Calculated properties

r2SCAN meta-GGA predicts that a Ga atom (bonded to 4 O; 2.83 Å from the defect) at an O vacancy holding one H (charge +1; as H on metal; the missing O was bonded to 1 Ga and 3 Zn; nearest metals Zn at 1.8 Å, Zn at 1.9 Å, Zn at 2.3 Å, Ga at 2.8 Å and Zn at 3.3 Å) in a-In–Ga–Zn–O with cation ratio In:Ga:Zn = 1:3:6 (remark: such values missed their lab check; a learned potential made the glass) has a ⁷¹Ga quadrupole coupling C_Q (eQV_zz/h) of 25.3 MHz and an EFG asymmetry parameter η of 0.89.

HSE06 on r2SCAN geometries gives a Ga atom (neighbours O at 1.85, 1.85 and 1.86 Å; H at 1.61 Å; nearest metal Zn at 2.81 Å; 1.61 Å from the defect) at an O vacancy holding one H (charge +1; as H on metal; the missing O was bonded to 2 Ga and 2 Zn; nearest metals Zn at 1.7 Å, Ga at 1.7 Å, Ga at 2.3 Å, Zn at 2.6 Å and Zn at 3.6 Å) in amorphous InGaZnO4 (remark: such values missed their lab check; a learned potential made the glass) a ⁷¹Ga quadrupole coupling C_Q (eQV_zz/h) of -11.4 MHz and an EFG asymmetry parameter η of 0.83.

HSE06 on r2SCAN geometries predicts that a Ga atom (bonded to 4 O; 3.34 Å from the defect) at interstitial H (charge +1; as a hydroxyl; nearest metals Ga at 2.4 Å, In at 2.6 Å, In at 2.7 Å, In at 2.8 Å and In at 3.1 Å) in a-In–Ga–Zn–O with cation ratio In:Ga:Zn = 2:1:3 (remark: such values missed their lab check; a learned potential made the glass) has a ⁷¹Ga quadrupole coupling C_Q (eQV_zz/h) of -21.4 MHz.

r2SCAN meta-GGA gives a Ga atom (bonded to 4 O; 3.93 Å from the defect) at an O vacancy (charge +2; the missing O was bonded to 1 In, 2 Ga and 1 Zn; nearest metals Ga at 1.9 Å, Ga at 2.2 Å, Zn at 2.3 Å, In at 2.7 Å and Ga at 3.0 Å) in a-In–Ga–Zn–O with cation ratio In:Ga:Zn = 2:3:1 (remark: such values missed their lab check; a learned potential made the glass) a ⁷¹Ga quadrupole coupling C_Q (eQV_zz/h) of 13.7 MHz and an EFG asymmetry parameter η of 0.44.

HSE06 on r2SCAN geometries gives a Ga atom (bonded to 5 O at 1.91 to 2.14 Å) in a-In-Ga-O (cation ratio In:Ga = 3:1) (defect-free, melt-quenched sample 4) (remark: such values missed their lab check; a learned potential made the glass) a ⁷¹Ga quadrupole coupling C_Q (eQV_zz/h) of 24.0 MHz.

HSE06 on r2SCAN geometries gives a Ga atom (bonded to 4 O at 1.81 to 1.87 Å) in a-Ga-Zn-O (cation ratio Ga:Zn = 5:1) (defect-free, melt-quenched sample 1) (remark: such values missed their lab check; a learned potential made the glass; the sign means little, as η is near 1) a ⁷¹Ga quadrupole coupling C_Q (eQV_zz/h) of -11.5 MHz.

r2SCAN meta-GGA gives a Ga atom (neighbours O at 1.82, 1.89, 1.94 and 2.19 Å; H at 1.68 Å; nearest metal Zn at 3.03 Å; 1.68 Å from the defect) at an O vacancy holding one H (charge -1; as H on metal; the missing O was bonded to 2 In and 1 Ga; nearest metals Ga at 1.7 Å, In at 2.1 Å, Zn at 2.7 Å, In at 3.4 Å and Zn at 3.5 Å) in amorphous In-Ga-Zn oxide (In:Ga:Zn = 4:2:3) (remark: such values missed their lab check; a learned potential made the glass; it may ionize in a larger cell; metals trap two of the electrons, and in HSE06 such forms are almost never as stable as charge +1; includes a lasting rearrangement of the glass) a ⁷¹Ga quadrupole coupling C_Q (eQV_zz/h) of -15.9 MHz and an EFG asymmetry parameter η of 0.58.

HSE06 on r2SCAN geometries gives a Ga atom (bonded to 4 O; 3.88 Å from the defect) at an O vacancy holding one H (charge +1; as H on metal; the missing O was bonded to 1 In and 2 Zn; nearest metals Zn at 1.8 Å, In at 2.0 Å, Zn at 2.8 Å, Zn at 2.9 Å and Zn at 3.0 Å) in amorphous In-Ga-Zn oxide (In:Ga:Zn = 1:1:2) (remark: such values missed their lab check; a learned potential made the glass) a ⁷¹Ga quadrupole coupling C_Q (eQV_zz/h) of 22.6 MHz.

r2SCAN meta-GGA gives a Ga atom (bonded to 6 O; 3.67 Å from the defect) at an O vacancy holding one H (charge +1; as H on metal; the missing O was bonded to 4 In; nearest metals In at 2.0 Å, In at 2.3 Å, In at 2.6 Å, In at 2.7 Å and Ga at 3.4 Å) in a-In–Ga–Zn–O with cation ratio In:Ga:Zn = 10:1:1 (remark: such values missed their lab check; a learned potential made the glass; the sign means little, as η is near 1) a ⁷¹Ga quadrupole coupling C_Q (eQV_zz/h) of 13.0 MHz and an EFG asymmetry parameter η of 0.95.

r2SCAN meta-GGA gives a Ga atom (bonded to 5 O; 2.45 Å from the defect) at interstitial H (charge +1; as a hydroxyl; nearest metals Ga at 2.4 Å, Ga at 2.4 Å, Ga at 2.7 Å, Ga at 2.8 Å and Ga at 3.0 Å) in a-In-Ga-O (cation ratio In:Ga = 1:2) (remark: such values missed their lab check; a learned potential made the glass; includes a lasting rearrangement of the glass; the sign means little, as η is near 1) a ⁷¹Ga quadrupole coupling C_Q (eQV_zz/h) of 10.5 MHz and an EFG asymmetry parameter η of 0.97.

LAK on r2SCAN geometries predicts that a Ga atom (bonded to 4 O at 1.84 to 1.89 Å) in amorphous Ga2O3 (defect-free, melt-quenched sample 4) (remark: such values missed their lab check; a learned potential made the glass) has a ⁷¹Ga quadrupole coupling C_Q (eQV_zz/h) of -8.8 MHz.

LAK on r2SCAN geometries gives a Ga atom (bonded to 5 O at 1.87 to 2.01 Å) in a-In-Ga-O (cation ratio In:Ga = 1:1) (defect-free, melt-quenched sample 1) (remark: such values missed their lab check; a learned potential made the glass) a ⁷¹Ga quadrupole coupling C_Q (eQV_zz/h) of 15.7 MHz.